First-principles data

HSE06 on r2SCAN geometries run on SiC in P6₃mc, hexagonal, W substituting for Si at the 90° Si-core basal Shockley partial, 4H polytype, Burgers vector 1/3⟨1-100⟩, line along ⟨11-20⟩, glide plane (0001), core structure: glide set, with the single-period reconstruction, one defect per 12.3 Å of line (remark: not checked against measurements) finished: 0/-1 charge-state transition energy in the bulk crystal, away from the dislocation, referenced to the bulk valence band edge = 3.13 eV